Simulation summary

According to r²SCAN, Sr₂Mg₆Al₃ [No. 189] has an unscreened Drude plasma energy of 3.64 eV, a minimum unscreened ħω_p over polarizations of 2.82 eV, a lowest plasmon energy of 11.02 eV, a Q_LSP (−ε′/ε″) at 633 nm of 0.43, a fraction of incident sunlight absorbed by an opaque specimen of 33 % and a T_lum (film thickness 10 nm) of 27 %.
At the r2SCAN+rVV10 level, Y₂SnBi [No. 63] shows an unscreened Drude plasma energy of 2.54 eV, a minimum unscreened ħω_p over polarizations of 1.90 eV, a lowest plasmon energy of 14.25 eV, a fraction of incident sunlight absorbed by an opaque specimen of 55 %, a T_lum (film thickness 10 nm) of 29 % and a spectral extent of optical hyperbolicity of 0.00 eV.
According to r²SCAN, SrIr₂SnSb [No. 129] has an unscreened Drude plasma energy of 3.55 eV, a minimum unscreened ħω_p over polarizations of 2.30 eV, a lowest plasmon energy of 15.04 eV, a Q_LSP (−ε′/ε″) at 633 nm of 0.12, a fraction of incident sunlight absorbed by an opaque specimen of 43 % and a T_lum (film thickness 10 nm) of 35 %.
According to r²SCAN, Ba₂In₄Ga₃Sn [No. 115] has an unscreened Drude plasma energy of 4.73 eV, a minimum unscreened ħω_p over polarizations of 2.13 eV, a lowest plasmon energy of 11.08 eV, a Q_LSP (−ε′/ε″) at 633 nm of 0.09, a fraction of incident sunlight absorbed by an opaque specimen of 37 % and a T_lum (film thickness 10 nm) of 17 %.
According to r²SCAN, Pd₂Au₅In [No. 55] has an unscreened Drude plasma energy of 5.09 eV, a minimum unscreened ħω_p over polarizations of 4.89 eV, a Q_LSP (−ε′/ε″) at 633 nm of 0.75, a fraction of incident sunlight absorbed by an opaque specimen of 30 %, a T_lum (film thickness 10 nm) of 34 % and a spectral extent of optical hyperbolicity of 0.00 eV.
According to r²SCAN, Ti8C2N [C2/m] has an unscreened Drude plasma energy of 2.51 eV, a minimum unscreened ħω_p over polarizations of 2.28 eV, a lowest plasmon energy of 14.16 eV, a fraction of incident sunlight absorbed by an opaque specimen of 47 %, a T_lum (film thickness 10 nm) of 25 % and a spectral extent of optical hyperbolicity of 0.00 eV.
At the r2SCAN+rVV10 level, Y₄Bi₂AsTe [No. 10] shows an unscreened Drude plasma energy of 3.46 eV, a minimum unscreened ħω_p over polarizations of 3.39 eV, a lowest plasmon energy of 0.87 eV, an energy width of the transparent range above the plasmon of 0.00 eV, a fraction of incident sunlight absorbed by an opaque specimen of 62 % and a T_lum (film thickness 10 nm) of 41 %.
At the r²SCAN level, PdPt₄ [No. 71] shows an unscreened Drude plasma energy of 7.00 eV, a minimum unscreened ħω_p over polarizations of 6.69 eV, a Q_LSP (−ε′/ε″) at 633 nm of 1.1, a fraction of incident sunlight absorbed by an opaque specimen of 20 %, a T_lum (film thickness 10 nm) of 18 % and a spectral extent of optical hyperbolicity of 0.00 eV.